Computed values

Task: estimate the TASK result for CoNi2Sn intermetallic (P4/mmm).
Answer: electronic DOS in a window of about ±0.2 eV centered on the Fermi energy 1.127 states/eV per atom, avg. Fermi velocity vF 2.276 10⁵ m/s, spin polarization near the Fermi level -61.10 % and largest on-site spin moment 1.694 μB

Task: estimate the DFT (PBEsol) result for FeIn12 (Im-3).
Answer: E_f 0.08 eV atom⁻¹